With r2SCAN+rVV10, we obtain for monoclinic Y4SbPTe2 (P2/m, monoclinic) a minimum Y–P interatomic distance of 2.82 angstrom, a minimum Y–Sb interatomic distance of 2.99 angstrom and a minimum Y–Te interatomic distance of 3.07 angstrom.
Calculations on RbCeF5 (C2/c) with DFT-r2SCAN yield a minimum Ce–F interatomic distance of 2.15 angstrom and a minimum Rb–F interatomic distance of 2.81 angstrom.
Calculations on monoclinic Ce3Cs2S6 (C2/m, monoclinic) with r2SCAN+rVV10 yield a minimum Ce–S interatomic distance of 2.80 angstrom and a minimum Cs–S interatomic distance of 3.54 angstrom.
Calculations on orthorhombic Cu3PdBa4 (Pmm2, orthorhombic) with DFT-r2SCAN yield a shortest Cu–Cu distance of 2.54 angstrom, a minimum Pd–Cu interatomic distance of 2.65 angstrom, a minimum Ba–Cu interatomic distance of 3.23 angstrom and a minimum Ba–Pd interatomic distance of 3.26 angstrom.
Calculations on orthorhombic MnLuTlSe3 (Cmcm, orthorhombic) with r2SCAN+rVV10 yield a minimum Mn–Se interatomic distance of 2.47 angstrom, a minimum Lu–Se interatomic distance of 2.81 angstrom and a minimum Tl–Se interatomic distance of 3.32 angstrom.
Calculations on monoclinic MnTl5Br8 (C2, monoclinic) with r2SCAN+U+rVV10 yield a minimum Mn–Br interatomic distance of 2.58 angstrom and a minimum Tl–Br interatomic distance of 2.69 angstrom.
With DFT-r2SCAN, we obtain for cubic SnCuSb (F-43m, cubic) a minimum Cu–Sb interatomic distance of 2.82 angstrom and a minimum Cu–Sn interatomic distance of 2.82 angstrom.
Calculations on orthorhombic AlZn3Cu2 (Fddd, orthorhombic) with DFT-r2SCAN yield a minimum Cu–Al interatomic distance of 2.61 angstrom and a shortest Zn–Zn distance of 2.61 angstrom.
Calculations on rhombohedral HgCs3I3 (R-3, rhombohedral) with r2SCAN+rVV10 yield a minimum Cs–I interatomic distance of 3.74 angstrom and a minimum Cs–Hg interatomic distance of 4.19 angstrom.
With DFT-r2SCAN, we obtain for hexagonal PaK2F6 (P-62m, hexagonal) a minimum Pa–F interatomic distance of 2.27 angstrom and a minimum K–F interatomic distance of 2.59 angstrom.
Calculations on La2Pt6GaSi (Pmmn) with DFT-r2SCAN yield a minimum Pt–Si interatomic distance of 2.39 angstrom, a minimum Pt–Ga interatomic distance of 2.50 angstrom and a minimum La–Pt interatomic distance of 3.10 angstrom.
Calculations on triclinic C16H15Br3S2 (P-1, triclinic) with r2SCAN+rVV10 yield a minimum C–H interatomic distance of 1.08 angstrom, a shortest C–C distance of 1.36 angstrom, a minimum C–S interatomic distance of 1.72 angstrom and a minimum C–Br interatomic distance of 1.86 angstrom.
With DFT-r2SCAN, we obtain for tetragonal Ag2LiPSe4 (I-4, tetragonal) a minimum P–Se interatomic distance of 2.23 angstrom, a minimum Li–Se interatomic distance of 2.52 angstrom and a minimum Ag–Se interatomic distance of 2.62 angstrom.
Calculations on tetragonal CoCu4S4 (I-42m, tetragonal) with DFT-r2SCAN yield a minimum Co–S interatomic distance of 2.28 angstrom and a minimum Cu–S interatomic distance of 2.28 angstrom.
Calculations on orthorhombic CaGeS2 (Pmn21, orthorhombic) with DFT-r2SCAN yield a minimum Ge–S interatomic distance of 2.51 angstrom and a minimum Ca–S interatomic distance of 2.80 angstrom.
With DFT-r2SCAN, we obtain for ScHfRuCu (P4mm) a minimum Hf–Ru interatomic distance of 2.74 angstrom, a minimum Hf–Cu interatomic distance of 2.80 angstrom and a minimum Sc–Ru interatomic distance of 2.83 angstrom.
With r2SCAN+U+rVV10, we obtain for monoclinic MnGeI4 (C2/m, monoclinic) a minimum Mn–I interatomic distance of 2.92 angstrom and a minimum Ge–I interatomic distance of 2.99 angstrom.
With r2SCAN+rVV10, we obtain for trigonal InAuTe (P3m1, trigonal) a minimum Au–In interatomic distance of 2.80 angstrom and a minimum Au–Te interatomic distance of 2.87 angstrom.
Calculations on orthorhombic ZnY3Si2 (Pnma, orthorhombic) with DFT-r2SCAN yield a minimum Zn–Si interatomic distance of 2.48 angstrom, a minimum Y–Zn interatomic distance of 2.86 angstrom and a minimum Y–Si interatomic distance of 2.94 angstrom.
With r2SCAN+rVV10, we obtain for rhombohedral AuIr3La8Te4 (R-3m, rhombohedral) a minimum La–Ir interatomic distance of 2.92 angstrom, a minimum La–Au interatomic distance of 3.05 angstrom and a minimum La–Te interatomic distance of 3.23 angstrom.
With DFT-r2SCAN, we obtain for tetragonal ZnAuPd (I4mm, tetragonal) a minimum Pd–Zn interatomic distance of 2.58 angstrom and a minimum Au–Zn interatomic distance of 2.70 angstrom.
With DFT-r2SCAN, we obtain for monoclinic Ce2NaK3O6 (C2/m, monoclinic) a minimum Ce–O interatomic distance of 2.28 angstrom, a minimum Na–O interatomic distance of 2.53 angstrom and a minimum K–O interatomic distance of 2.65 angstrom.
Calculations on monoclinic Au3Rh2La2 (C2/m, monoclinic) with DFT-r2SCAN yield a shortest Rh–Rh distance of 2.62 angstrom, a minimum La–Rh interatomic distance of 2.68 angstrom and a minimum Rh–Au interatomic distance of 2.78 angstrom.
With DFT-r2SCAN, we obtain for Pt6AlGe (I-42m) a minimum Pt–Ge interatomic distance of 2.48 angstrom and a minimum Pt–Al interatomic distance of 2.54 angstrom.